Computed values

At the PBEsol level, Ca1 H4 Sr1 (space group Pmn2₁, No. 31) shows an a of 3.679 Å, a lattice constant b of 6.037 Å, a c-axis lattice parameter of 6.935 Å, a theoretical density of 2.840 g/cm³ and a ⟨dNN⟩ of 2.335 Å.